Within r²SCAN+rVV10, K3Np2HfS6 (C2/m) is found to have an absolute local spin moment on Np including SOC of 3.45 Bohr magnetons.
Ti2PdAuAl2 (P-6m2) was studied in DFT (r2SCAN), where its absolute local spin moment on Ti including SOC equals 0.68 Bohr magnetons and its total spin moment (SOC included) equals 1.81 μB per formula unit.
Ba₄CoRe₂O₁₂ (R3̄m, No. 166) was studied in r²SCAN+U, where its absolute local spin moment on Co including SOC equals 2.65 Bohr magnetons and its total spin moment (SOC included) equals 3.00 μB per formula unit.
Ti8CoSb2 (C2/m) was studied in DFT (r2SCAN), where its absolute local spin moment on Co including SOC equals 1.48 Bohr magnetons.